Computed values

Formula & Space group & Method & Result \\
\hline
AgPd$_{2}$Nb & P4/mmm & r2SCAN meta-GGA & orbital-resolved DOS at E$_{F}$ for Nb 4d (eV⁻¹ per Nb atom) 1.13; orbital-resolved DOS at E$_{F}$ for Pd 4d (eV⁻¹ per Pd atom) 0.28; orbital-resolved DOS at E$_{F}$ for Ag 4d (eV⁻¹ per Ag atom) 0.065 \\
PtPd$_{5}$Sr$_{8}$ & I$\bar{4}$ & r2SCAN meta-GGA & E$_{f}$ -0.56 eV per atom \\
CoTe & P6$_{3}$/mmc & HSE06 hybrid DFT & theoretical band-gap energy 0.00 eV \\
La2Ni3IrGa4 & P-4m2 & r2SCAN meta-GGA & reflectivity for light of wavelength 450 nm 51 %; reflectivity for light of wavelength 550 nm 60 %; reflectivity for light of wavelength 633 nm 57 %; reflectivity for light of wavelength 650 nm 57 % \\
NbEuCeSrO$_{6}$ & P$\bar{1}$ & r²SCAN+U & average volume of strontium atoms by Bader partitioning 16.6 Å3; average volume of cerium atoms by Bader partitioning 17.4 Å3; average volume of europium atoms by Bader partitioning 17.9 Å3; average volume of niobium atoms by Bader partitioning 9.1 Å3; average volume of oxygen atoms by Bader partitioning 14.4 Å3 \\
NASICON CuTi$_{2}$P$_{3}$O$_{12}$ & - & r2SCAN meta-GGA & electronic band gap at the r2SCAN level without SOC 0.67 eV \\
C$_{10}$H$_{12}$BrNO$_{2}$ & P2$_{1}$ & r²SCAN+rVV10 shifted to the HSE06 gap & refractive index n at 22° from [100] (λ = 589 nm) 1.68; refractive index n$_{b}$ at 589 nm 1.74; n at 589 nm along the indicatrix axis 29° from the crystallographic c axis 1.88 \\
AuPt$_{4}$Ca$_{2}$Si$_{3}$ & P$\bar{4}$m2 & r2SCAN meta-GGA & theoretical band-gap energy 0.00 eV \\
Ba$_{3}$SbO & Pm$\bar{3}$m & r²SCAN+rVV10 & ħω_p 3.47 eV; v$_{F}$,rms 5.22 ×10⁵ m/s; ρλ 22.0 ×10⁻¹⁶ Ω m² \\
PtRhCa$_{6}$ & Amm2 & r²SCAN+rVV10 & color coordinate L* 79; a* 1; yellowness (b*) 7; chroma (C*$_{ab}$) 7 \\
PuPaTl$_{2}$S$_{4}$ & P2/m & r²SCAN+rVV10 & average volume of thallium atoms by Bader partitioning 30.2 Å3; average volume of protactinium atoms by Bader partitioning 20.6 Å3; average volume of plutonium atoms by Bader partitioning 21.0 Å3; average volume of sulfur atoms by Bader partitioning 27.7 Å3 \\
ZnRhNiMn & F$\bar{4}$3m & r2SCAN meta-GGA & mean net atomic charge of Mn from Bader analysis 0.75 e; mean net atomic charge of Ni from Bader analysis -0.23 e; mean net atomic charge of Rh from Bader analysis -0.82 e; mean net atomic charge of Zn from Bader analysis 0.30 e \\
C$_{10}$H$_{2}$F$_{4}$O$_{2}$S & P$\bar{1}$ & r²SCAN+rVV10 & sulfur 3p occupation number per atom 3.7; mean energy of the filled sulfur 3p states measured from the valence band edge -3.78 eV; fluorine 2p occupation number per atom 5.1; mean energy of the filled fluorine 2p states measured from the valence band edge -6.86 eV \\
NaH$_{2}$ICl$_{8}$ & C2/m & r²SCAN+rVV10 & energy separation between the two highest valence bands 0.16 eV \\
Au$_{2}$Rb$_{2}$Cs$_{6}$O & C2/m & r2SCAN meta-GGA & average volume of cesium atoms by Bader partitioning 53.6 Å3; average volume of rubidium atoms by Bader partitioning 119.0 Å3; average volume of gold atoms by Bader partitioning 59.8 Å3; average volume of oxygen atoms by Bader partitioning 20.1 Å3 \\
AlMnFe$_{2}$ & I4mm & r2SCAN meta-GGA & E$_{f}$ -0.10 eV per atom \\
ZnRh$_{5}$Zr$_{6}$ & Immm & r2SCAN meta-GGA & density of states at the Fermi level 0.66 per eV per atom \\
RhPdGeO$_{6}$ & P4$_{2}$nm & r2SCAN meta-GGA & Ge–O nearest-neighbor distance 1.88 angstrom; Rh–O nearest-neighbor distance 1.94 angstrom; Pd–O nearest-neighbor distance 1.97 angstrom \\
BiCa$_{4}$NTe & Cmcm & r²SCAN+rVV10 & bismuth 6s occupation number per atom 1.8; mean energy of the filled bismuth 6s states measured from the valence band edge -10.01 eV; bismuth 6p occupation number per atom 5.0; mean energy of the filled bismuth 6p states measured from the valence band edge -1.36 eV; nitrogen 2p occupation number per atom 4.9; mean energy of the filled nitrogen 2p states measured from the valence band edge -1.65 eV \\
C$_{9}$H$_{7}$BN$_{10}$ & P$\bar{1}$ & r²SCAN+rVV10 & atomic volume 10.5 A^3/atom \\
In$_{4}$HfSc$_{5}$ & P4/mmm & r2SCAN meta-GGA & Sc–In nearest-neighbor distance 3.12 angstrom; Hf–Hf nearest-neighbor distance 3.18 angstrom; Sc–Sc nearest-neighbor distance 3.18 angstrom \\
La2Ag3Zn4In & P-4m2 & r2SCAN meta-GGA & average volume of lanthanum atoms by Bader partitioning 24.0 Å3; average volume of silver atoms by Bader partitioning 23.5 Å3; average volume of zinc atoms by Bader partitioning 18.0 Å3; average volume of indium atoms by Bader partitioning 23.9 Å3 \\
CrFeLa$_{2}$O$_{6}$ & P2$_{1}$/c & r²SCAN+U & theoretical band-gap energy 2.01 eV \\
Pu$_{2}$NpRb$_{2}$Se$_{6}$ & C2/m & r²SCAN+rVV10 & m(Np) 3.17 μ_B; m(Pu) 4.79 μ_B \\
WSe$_{6}$AtCl$_{6}$ & P$\bar{1}$ & r²SCAN+rVV10 & absolute value of the spin moment μ$_{S}$ at the W site (SOC included) 0.54 μ_B \\
BaSr3Zn2 & C2/m & r2SCAN meta-GGA & C$_{44}$ 6.2 GPa; C$_{55}$ 3.1 GPa; C$_{66}$ 5.9 GPa; C$_{15}$ 4.4 GPa; C$_{25}$ 2.6 GPa; C$_{35}$ 0.8 GPa \\
ordered Ta$_{2}$Ga$_{0.5}$Al$_{0.5}$ & P4/mcc & r2SCAN meta-GGA & bulk elastic modulus 197 GPa \\
Pd$_{2}$RhSb$_{6}$ & P$\bar{3}$1m & r2SCAN meta-GGA & E$_{f}$ -0.32 eV per atom \\
PuScBaO$_{6}$ & P$\bar{3}$1c & r2SCAN meta-GGA & m(Pu) 1.16 μ_B; m(O) -0.06 μ_B \\
CeCm$_{4}$O$_{10}$ & I4/mmm & r2SCAN meta-GGA & magnitude of the Cm spin magnetic moment with spin-orbit coupling 5.67 μ_B; absolute value of the spin moment μ$_{S}$ at the O site (SOC included) 0.13 μ_B; total spin mag. moment incl. SO coupling 23.29 μB per formula unit \\
V$_{2}$Ga$_{4}$O$_{9}$ & P$\bar{3}$c1 & r²SCAN+U & crystallographic density D$_{x}$ 5.89 g/cm³ \\
GaNi$_{6}$As & P4/mmm & r2SCAN meta-GGA & nickel 3d occupation number per atom 8.9; nickel 3d band centre (filled states only, Fermi level at zero) -1.98 eV; gallium 4s occupation number per atom 1.3; gallium 4s band centre (filled states only, Fermi level at zero) -7.65 eV; gallium 4p occupation number per atom 2.5; gallium 4p band centre (filled states only, Fermi level at zero) -4.43 eV \\